Simulation summary

orthorhombic C₄Ge₄Si₆SnTa [Amm2] by r2SCAN meta-GGA -> formation enthalpy 0.33 eV per atom
rhombohedral AgBrCaTe [R-3m] by rev-vdW-DF2 -> formation enthalpy -1.28 eV per atom
monoclinic AsInNa [C2/m] by DFT (PBEsol) -> formation enthalpy -0.32 eV per atom
PbCdSTe [R3m] by r2SCAN meta-GGA -> formation enthalpy -0.48 eV per atom
orthorhombic LiNi₅ [Cmmm] by MS0 (remark: doubtful: it includes the strain energy of another functional's geometry) -> formation enthalpy 0.02 eV per atom
orthorhombic As₄BaCaCd₄ [Cmmm] by SCAN -> formation enthalpy -0.58 eV per atom
TiHg [P4/nmm] by optB86b-vdW (remark: doubtful: it includes the strain energy of another functional's geometry) -> formation enthalpy -0.03 eV per atom
cubic CuHfInPd [F-43m] by WC (remark: doubtful: it includes the strain energy of another functional's geometry) -> formation enthalpy -0.47 eV per atom
orthorhombic In₆PSb₅ [Pmmm] by DFT (PBEsol) -> formation enthalpy 0.10 eV per atom
tetragonal Hf₃Ni₄Ti₃Zn₂ [I4/mmm], I4/mmm ordered phase, 78% dissimilar pairs by PET-OMat-S (machine-learned potential) -> formation enthalpy -0.30 eV per atom
rhombohedral F₆GeSr [R-3m] by DFT (PBEsol) -> formation enthalpy -3.07 eV per atom
tetragonal AgSc₂ [I4/mmm] by r2SCAN meta-GGA -> formation enthalpy -0.14 eV per atom